1. zirconium diboride (No. 191), vacancy-assisted Ag migration, substitutional on the Zr site, paired with V_Zr: RPBE on r²SCAN geometries (remark: not checked against measurements; may not be converged with the cell's size) Eb(solute–vacancy), with Eb > 0 for attraction 0.05 eV
2. TiSi2 (Cmcm), Ta migration by the vacancy mechanism, on Ti's site, paired with a vacancy of Ti, axes a < c < b: r2SCAN (remark: not checked against measurements) Eb(solute–vacancy), with Eb > 0 for attraction 0.18 eV
3. platinum dialuminide (No. 225), vacancy-assisted Hf migration, substitutional on the Al site, paired with V_Al: RPBE on r²SCAN geometries (remark: not checked against measurements) Eb(solute–vacancy), with Eb > 0 for attraction 0.17 eV
4. ruthenium monosilicide (No. 221), vacancy-assisted Sc migration, substitutional on the Si site, paired with V_Si: optB86b-vdW on r²SCAN geometries (remark: not checked against measurements) Eb(solute–vacancy), with Eb > 0 for attraction 0.03 eV
5. palladium silicide (No. 189), vacancy-assisted Be migration, substitutional on the Pd site, paired with V_Pd: RPBE on r²SCAN geometries (remark: not checked against measurements) Eb(solute–vacancy), with Eb > 0 for attraction 0.03 eV
6. Ni₂Al₃ (No. 164), vacancy-assisted Re migration, substitutional on the Ni site, paired with V_Ni: r2SCAN (remark: not checked against measurements) Eb(solute–vacancy), with Eb > 0 for attraction 0.40 eV
7. tantalum carbide (No. 225), vacancy-assisted Cd migration, substitutional on the Ta site, paired with V_Ta: RPBE on r²SCAN geometries (remark: not checked against measurements) Eb(solute–vacancy), with Eb > 0 for attraction -0.05 eV
8. diniobium nitride (No. 162), vacancy-assisted Cr migration, substitutional on the Nb site, paired with V_Nb: r2SCAN (remark: not checked against measurements) Eb(solute–vacancy), with Eb > 0 for attraction 0.25 eV
9. scandium trialuminide (No. 221), vacancy-assisted Y migration, initial configuration Y on Al site plus V(Al), ground-state pair has Y shifted to the Sc site: optB86b-vdW on r²SCAN geometries (remark: not checked against measurements; the host rearranges differently round the pair and the lone vacancy) Eb(solute–vacancy), with Eb > 0 for attraction 0.71 eV
10. niobium nitride (No. 187), vacancy-assisted Fe migration, substitutional on the Nb site, paired with V_Nb: r2SCAN (remark: not checked against measurements) Eb(solute–vacancy), with Eb > 0 for attraction 0.18 eV
11. ScAl (No. 221), vacancy-assisted Co migration, substitutional on the Sc site, paired with V_Sc: optB86b-vdW on r²SCAN geometries (remark: not checked against measurements; the whole cell distorts, so it may depend on the cell's size; may not be converged with the cell's size) Eb(solute–vacancy), with Eb > 0 for attraction 0.12 eV
12. RuTi (Pm-3m), Li migration by the vacancy mechanism, on Ti's site, paired with a vacancy of Ti: RPBE on r²SCAN geometries (remark: not checked against measurements; may not be converged with the cell's size) Eb(solute–vacancy), with Eb > 0 for attraction -0.42 eV
13. hafnium carbide (No. 225), vacancy-assisted Na migration, substitutional on the Hf site, paired with V_Hf: r2SCAN (remark: not checked against measurements) Eb(solute–vacancy), with Eb > 0 for attraction 2.40 eV
14. tantalum diboride (No. 191), vacancy-assisted Mo migration, substitutional on the Ta site, paired with V_Ta: r2SCAN (remark: not checked against measurements; the ideal crystal is unstable in this method) Eb(solute–vacancy), with Eb > 0 for attraction 0.02 eV
15. niobium diboride (No. 191), vacancy-assisted Sc migration, substitutional on the Nb site, paired with V_Nb: r2SCAN (remark: not checked against measurements; the ideal crystal is unstable in this method) Eb(solute–vacancy), with Eb > 0 for attraction 0.02 eV
16. OsAl (Pm-3m), Re migration by the vacancy mechanism, starting from Re on Os's site and a vacancy of Os, whose lowest pair has Re moved to Al's site: optB86b-vdW on r²SCAN geometries (remark: not checked against measurements; the host rearranges differently round the pair and the lone vacancy) Eb(solute–vacancy), with Eb > 0 for attraction -0.05 eV
17. nickel monoaluminide (No. 221), vacancy-assisted Nb migration, substitutional on the Al site, paired with V_Al: RPBE on r²SCAN geometries (remark: not checked against measurements; in the lowest pair an atom of Ni has filled the Al vacancy and left its own site empty) Eb(solute–vacancy), with Eb > 0 for attraction 0.30 eV
18. niobium trialuminide (No. 139), vacancy-assisted Cu migration, substitutional on the Al site, paired with V_Al: RPBE on r²SCAN geometries (remark: not checked against measurements) Eb(solute–vacancy), with Eb > 0 for attraction -0.16 eV
19. titanium monosilicide (No. 62), vacancy-assisted Rh migration, replacing titanium, paired with a titanium vacancy, with b < c < a: r2SCAN (remark: not checked against measurements) Eb(solute–vacancy), with Eb > 0 for attraction 0.52 eV
20. Ti₂AlN (No. 194), vacancy-assisted Sc migration, substitutional on the Al site, paired with V_Al: PBEsol on r²SCAN geometries (remark: not checked against measurements) Eb(solute–vacancy), with Eb > 0 for attraction -0.01 eV
21. rhodium aluminide (No. 221), vacancy-assisted Sc migration, substitutional on the Al site, paired with V_Al: r2SCAN (remark: not checked against measurements) Eb(solute–vacancy), with Eb > 0 for attraction 0.03 eV
22. dinickel silicide (No. 62), vacancy-assisted Bi migration, initial Bi substitution on the Ni sublattice with an Ni vacancy, most stable pair places Bi on a Si site, setting b < a < c: PBEsol on r²SCAN geometries (remark: not checked against measurements; the host rearranges differently round the pair and the lone vacancy) Eb(solute–vacancy), with Eb > 0 for attraction 1.41 eV
23. zirconium carbide (No. 225), vacancy-assisted Mn migration, substitutional on the C site, paired with V_C: optB86b-vdW on r²SCAN geometries (remark: not checked against measurements) Eb(solute–vacancy), with Eb > 0 for attraction 0.42 eV
24. tungsten carbide (No. 187), vacancy-assisted Ir migration, substitutional on the C site, paired with V_C: r2SCAN (remark: not checked against measurements; the host rearranges differently round the pair and the lone vacancy) Eb(solute–vacancy), with Eb > 0 for attraction 1.44 eV